Formula & Symmetry & System & Method & Result & experiment \\
\hline
Al9 Ba2 & R-3c & - & r2SCAN meta-GGA & volume per atom 23.4 Å3/atom & - \\
Cl1 La4 O8 P1 Si2 & P2_1/m & - & r²SCAN+rVV10 & G 49 GPa; Young modulus 124 GPa & - \\
RbSiF5 & C2 & - & r²SCAN+rVV10 & net spin moment 0.00 μ_B/atom & - \\
1T-germanium diiodide & - & hydrogen at an interstitial site (H_i) & r²SCAN+rVV10, against HSE06's band edges & defect donor level below the conduction band edge 1.49 eV; acceptor charge transition level referenced to the VBM 1.09 eV; distance of the deepest charge transition level from the closer band edge 1.09 eV & - \\
La3 Li3 Sb4 & I-43d & - & HSE06 hybrid DFT & calculated min. direct gap 0.58 eV; calculated E_gap with SO coupling 0.41 eV & - \\
yttrium tungstate & C2/c & - & r²SCAN+U & volumetric mass density 6.67 g/cc; energy above the lowest-energy combination of other phases -12 meV per atom & Y2W3O12 (Pbcn): density = 4.4 g/cm³ \\
NiGe2O6 & P42/mnm & - & HSEsol & calculated min. direct gap 1.76 eV; calculated E_gap with SO coupling 1.75 eV; volumetric mass density 6.28 g/cc; energy above the lowest-energy combination of other phases 139 meV per atom & - \\
Ir3 K1 Si3 Sr1(001) surface & P4/nmm & - & r²SCAN+rVV10 & surface energy 0.13 J/m^2 & - \\